DFT results

Crystal; Space group; Case; Functional; Remark; Result
gas-phase reaction GeH4 → GeH2 + H2; -; -; PBE0-D3(BJ); not checked against measurements; "molar enthalpy of reaction, Δ_rH_m, at 298 K 171.8 kJ mol⁻¹; reaction entropy ΔSr (298 K, 1 bar) 134 J/(mol K)"
aqueous-phase reaction of the HF2⁻ anion with the cyclic silicon nitride cluster SiF2NH(SiH2NH)2 that breaks the Si–N bond of SiF2-NH; -; 3 further explicit waters, etchant at 1 mol/L, associative path; ωB97M-V/SMD//B3LYP-D4; this method missed its lab check; G_rel of the product complex (25 °C, reference: infinitely separated reactants) -77.1 kJ mol⁻¹
tetragonal polymorph of Hf0.5Zr0.5O2 (P42/nmc) with 12.5% of its cation sites taken by La and 12.5% by Ta; -; stress-free, one quasi-random Hf12Zr12La4Ta4O64 cell; DFT (PBEsol); "the same calculation in r2SCAN+rVV10 missed its lab check; the tetragonal cell is distorted, and is tetragonal only on average"; "tr(ε^S)/3 (static, relative) 34.6; lowest principal low-frequency permittivity at constant strain, electronic plus ionic 30.6; intermediate principal low-frequency dielectric constant at constant strain, ionic plus electronic 35.0; maximum principal static dielectric constant, strain-clamped 38.4"
gas-phase dissociative electron attachment e⁻ + Si(NMe2)(OEt) → Si(NMe2)⁻ + OEt; -; -; PBE0-D3(BJ)//ωB97X-D3(BJ); "not checked against measurements; a ground state's spin is unsure; a structure keeps a stray imaginary mode"; thermodynamic threshold (T = 0 K) 4.08 eV
the product complex of the gas-phase ligand exchange ZrCl4 + Al(CH3)3 → Zr(CH3)Cl3 + Al(CH3)2Cl; -; singlet; r2SCAN-D4//ωB97X-D3(BJ); not checked against measurements; ΔH_298 with respect to the isolated reactants -74.5 kJ mol⁻¹
gas-phase dissociative electron attachment e⁻ + VO(OMe)2 → V(OMe)2⁻ + O; -; -; CCSD(T)//ωB97X-D3(BJ); "not checked against measurements; some of this molecule's thresholds have a large triples correction; spin-contaminated"; thermodynamic threshold (T = 0 K) 5.99 eV
first intermediate in the aqueous cleavage of the Al-N bond of Al(OH)2(H2O)-NHAl(OH)2(H2O) (a cluster model of AlN) by two HF; -; "3 further explicit waters, etchant at 1 mol/L, its parts already together, a path on which the metal first binds the new group; at this point: with the bond whole and a new group other than water on the metal"; B3LYP-D4/C-PCM; -; "aluminum–nitrogen separation along the bond to the leaving group 1.936 angstrom; d(Al–F) of the new bond 1.720 angstrom; angle of the new bond relative to the bond to the leaving group 114 deg"
bare Ru(0001) slab; -; "HfCl4 adsorbed on a full inhibitor layer of ethanethiol (bound by EtSH → C2H5S* + ½ H2; 6.3 per nm²), 1.57 nm² cell"; transition-state theory on r2SCAN+rVV10; "not checked against measurements; with estimated vibrations"; common logarithm of k_des in s⁻¹ for the molecularly adsorbed species leaving intact at 150 °C 12.9
hydrogen-terminated silicon (100)-(2×1) with one hydrogen atom at each end of every dimer; -; cell's unreacted Si-H bonds (4, held in place) around the step Si-H* + RuCp2 → Si-Ru(C5H5)* + CpH, 1.2 nm² cell; PBEsol Born charges; "not checked against measurements; the product may have lower forms; rough, from few k-points"; summed IR stretch intensity (after the step, E ⊥ surface) 34 km/mol
isolated neutral Cl–Hf diatomic system; -; lowest electronic state found, spin-unrestricted; scalar-relativistic r2SCAN; -; "net number of unpaired spins at a separation of 1.3 Å 1; net number of unpaired spins at a separation of 1.4 Å 1; net number of unpaired spins at a separation of 1.5 Å 1; net number of unpaired spins at a separation of 1.6 Å 1; net number of unpaired spins at a separation of 1.8 Å 1; net number of unpaired spins at a separation of 2 Å 1"
gaseous HfCp(NMe2); -; name: (cyclopentadienyl)(dimethylamido)hafnium; ωB97M-V//ωB97X-D3(BJ); spin-contaminated; "change in cation energy upon geometry optimization from the neutral structure (cation rearranges) -0.60 eV; anion relaxation energy (E_relaxed − E_neutral geometry) -0.02 eV"
reaction MoF* → Mo* + F* on Mo(321) precovered with 5.4 F per nm²; -; 1.11 nm² cell; optB88-vdW//rev-vdW-DF2; the same calculation in rev-vdW-DF2 missed its lab check on clean surfaces' barriers; change in transition-state energy from the clean surface, with both energies relative to the gas 0.92 eV
the gas-phase dissociation IBr⁻ → I⁻ + Br; -; -; ωB97M-V//ωB97X-D3(BJ); not checked against measurements; dissociation energy at 0 K 1.26 eV
fluorinated α-Al2O3(1-102), with 8.2 terminal F and 8.2 bridging F per nm²; -; etch step *AlF3 + HF(g) → *AlF3-F + H (on 1 O) (HF splitting its H-F bond), 1.22 nm² cell; HSE06-D3(BJ)//r2SCAN+rVV10; "not checked against measurements; a higher saddle may lie on the way; a lower path may exist; a surface atom is also pulled from its site; other bonds change too; the product isn't quite the equation's; the saddle covers only a later part of the step; the saddle covers only part of the step; the surface is metastable, as it has a lower form"; reverse barrier height 2.63 eV
*Al(CH2CHCH2)Cl2 → *Al(CH2CHCH2)Cl + *Cl on the Al/Rh-terminated RhAl(110) facet; -; -; rev-vdW-DF2; this method puts whole depositions too far uphill; ΔE_rxn (species adsorbed separately) -0.07 eV
wurtzite GaN; P63mc; B on Ga's site next to Zn on Ga's site, charge -1, C1 symmetry, local vibrational mode: the 4th highest of 8, mostly of atoms other than the defect's B, in a phonon gap; DFT (r2SCAN); -; mode kinetic energy fraction on the defect B 0.03